First-principles data

[r2SCAN+rVV10] SiO2(101) in the α-cristobalite phase functionalized with Si-H groups at 4.9 nm⁻², reaction Si-H* + Hf(MeCp)2Me(OMe) → Si-OMe* + HfH(MeCp)2Me (Hf(MeCp)2Me(OMe) = methoxo(methyl)bis(methylcyclopentadienyl)hafnium), 1.63 nm² surface unit cell (remark: not checked against measurements): reaction energy (from the separated reactants to the adsorbed products) = -0.24 eV, reaction energy (from the separated reactants to the separated products) = 0.28 eV, desorption energy of the gaseous product = 0.52 eV
[r2SCAN+rVV10] clean tungsten (110) surface, reaction [C6H5N]H* + SiH2(NEt2)2 → [C6H5N]SiH2(NEt2)* + HNEt2 (SiH2(NEt2)2 = bis(diethylamino)silane) at a full inhibitor layer of aniline (bound by aniline → C6H6N* + ½ H2; 2.7 per nm²), 1.48 nm² surface unit cell (remark: not checked against measurements): reaction energy (from the separated reactants to the adsorbed products) = -0.15 eV